Calculated properties

monoclinic Sr₂Sb₂O₂S₃ in #12, Sbᵢ[0], 27 atoms per supercell, pure elements as reference by AM05 (remark: doubtful: it includes the strain energy of another functional's geometry) => ΔE_f 3.09 eV
orthorhombic Pt₂Pd₅Al in #55, Nᵢ[0], 32 atoms per supercell, pure elements as reference by hybrid DFT (HSE06) (remark: doubtful: it includes the strain energy of another functional's geometry) => ΔE_f 1.93 eV
monoclinic MnGeCl₄ in #12, V_{Mn}[0], 36 atoms per supercell, pure elements as reference by DFT (r2SCAN) (remark: doubtful: it includes the strain energy of another functional's geometry) => ΔE_f 3.53 eV
In8PAs3Sb4 in Pm, neutral As vacancy (site 3 of 3), 32-atom cell, from the pure elements by DFT (LDA) (remark: doubtful: it includes the strain energy of another functional's geometry) => ΔE_f 2.47 eV